amorphous InGaZnO_x (In/Ga/Zn molar ratio 3/1/1), O atom (bonded to 3 In; to 4 In without the defect; 2.44 Å from the defect) at an O vacancy with one H 2.8 Å away (charge -1; as H on metal; the missing O was bonded to 3 In and 1 Ga; the metals nearest to the vacant site are Ga at 1.4 Å, In at 2.0 Å, In at 2.5 Å, In at 3.6 Å and Ga at 3.9 Å) | DFT-r2SCAN (remark: not checked against measurements; a learned potential made the glass; metals trap two of the electrons, and in HSE06 such forms are almost never as stable as charge +1; without the cell's charged background, about 0.2 eV higher per unit of positive charge; with the core hole its sign may differ) | O 1s binding energy shift in the initial-state approximation, relative to the O mean in the pristine film -0.67 eV | initial-state ΔBE(O 1s) vs. the same atom without the defect -0.37 eV